1. Ti(OiPr)4 adsorbed on a free monolayer of MoS2, coverage 0.72 per nm², intact: r2SCAN+rVV10 shortest nonbonded distance from adsorbate Ti to surface S 3.42 Å, largest change in Ti-O bond length on adsorption 0.012 Å
2. bare monoclinic HfO2(-111), ordered monolayer of the thiol C11H24S (R-SH → RS* + H*, R = undecyl, H* on a surface anion): BEEF-vdW on rev-vdW-DF2 geometries (remark: this kind of calculation missed its lab check; at one density or more, protons moved, so the layer isn't quite the equation's product) packing density with the lowest energy per molecule (out of 2.29 and 4.58) 2.29 molecules/nm²
3. Os(OH)4(g) dissociating to Os(OH)3(g) and OH(g): ωB97M-V//ωB97X-D3(BJ) (remark: not checked against measurements; a ground state's spin is unsure) bond dissociation energy at 0 K 3.08 eV
4. AlMeCl2 adsorbed on Si(100)-(2×1), with one H on each dimer atom, coverage 0.85 per nm², intact: HSE06-D3//r2SCAN+rVV10 (remark: not checked against measurements; counts from the monomer, though the vapour can be largely dimers) adsorption energy (negative if bound) -0.84 eV
5. Ga-site Cd in free-standing GaSe single layer: HSE06 most stable charge with Fermi level in mid gap -1 e, highest stable charge 1 e, lowest stable charge -1 e
6. gas-phase reaction AlCl3(CO) → AlCl3 + CO: ωB97M-V//PBE0-D3(BJ) (remark: this method missed its lab check) bond dissociation enthalpy at 298 K 45.3 kJ/mol, Gibbs energy of reaction at 298 K and 1 bar 5 kJ/mol, Gibbs energy of reaction at 500 K and 1 bar -24 kJ/mol, Gibbs energy of reaction at 700 K and 1 bar -52 kJ/mol
7. aqueous cleavage of the Al-N bond of [Al(OH)3-NH2]⁻ (a cluster model of AlN in an alkali) by F⁻, 3 further explicit waters, etchant at 1 mol/L, a path on which the metal first binds the new group: ωB97M-V/C-PCM//B3LYP-D4 (remark: this method missed its lab check; continuum solvation is poor at so high a charge; includes the metal's uptake of water; the metal may hold too few waters) Gibbs energy of the reactant complex relative to the separated reactants (25 °C) -5.1 kJ/mol, Gibbs energy of the first transition state relative to the separated reactants (Al-F forms, 25 °C) 48.1 kJ/mol, Gibbs energy of the intermediate relative to the separated reactants (with the bond whole and a new group other than water on the metal, 25 °C) -3.8 kJ/mol, Gibbs energy of the second transition state relative to the separated reactants (Al-N breaks, 25 °C) 7.3 kJ/mol, Gibbs energy of the product complex relative to the separated reactants (25 °C) -12.2 kJ/mol
8. gaseous BMeF2⁺, doublet, cation of: difluoro(methyl)borane: ωB97X-D3(BJ) (remark: a structure keeps a stray imaginary mode) Hirshfeld charge on the B atom 0.56 e, Hirshfeld charge on the methyl ligand 0.46 e, Hirshfeld charge on each F atom -0.01 e, Hirshfeld spin population on the B atom 0.21, Hirshfeld spin population on the methyl ligand 0.63, lowest Hirshfeld spin population on one F atom 0.07
9. Ni(PF3)2(ads) → Ni(PF3)(ads) + PF3(ads) on NiSi2(111) with Si termination: harmonic transition-state theory on rev-vdW-DF2 (remark: this method missed its lab check on barriers) log10 of the forward rate constant in s⁻¹ (200 °C) 2.5, log10 of the forward rate constant in s⁻¹ (300 °C) 4.3, log10 of the forward rate constant in s⁻¹ (400 °C) 5.5, log10 of the backward rate constant in s⁻¹ (300 °C, per site at unit coverages) 2.8
10. F on O's site in a stack of amorphous HfO2 and amorphous SiO2 between TiN(001) electrodes with 1.7 more O per nm², 2.1 Å from the electrode's outer plane at interface 2 (with the amorphous SiO2), at a site bonded to 1 Si + 1 Ti, 8.6×10¹³ per cm²: LAK (remark: one site in one model; not checked against measurements) formation energy at the electrode's Fermi level (against F2 molecules and O2 molecules) -0.09 eV
11. one Au atom on free-standing graphene bearing a double vacancy with 4 rim substitutions alternating between N and O, where it lands, in a periodic sheet of 70 atoms: r2SCAN+rVV10 work function (on the atom's side) 4.44 eV
12. Ti on the Si site at the (131) twin boundary in C54 TiSi2, substituting on the most compressed Si site, one antisite atom per 0.73 nm², with a the shortest axis and c the longest: r2SCAN (remark: not checked against measurements) segregation energy from a substitutional site in bulk TiSi2 (negative if bound) -0.35 eV